DFT results

P21/c monoclinic phase of ZrO2 with Sr dopants on 6.25% of cation sites and Nb co-dopants on 12.5%, stress-free, one quasi-random Zr26Nb4Sr2O64 cell
functional: r²SCAN
remark: not checked against measurements
relative energy (polar Pca2_1 phase = 0): -55.9 meV per formula unit

TiC in Fm-3m, interstitial P, most stable site, P takes a site of C and pushes that atom out, P next to 1 C and 6 Ti, host C displaced off the lattice sites, P taken from P2 gas
functional: r2SCAN+rVV10 on rescaled r2SCAN geometries
remark: not checked against measurements; the lowest interstitial has a host atom off its site, which may take a high barrier to reach; in the undisturbed crystal it would dissolve less, bind to vacancies more strongly and perhaps move faster
solution energy without ZPE correction: 3.12 eV
dissolution energy with r2SCAN zero-point correction: 3.18 eV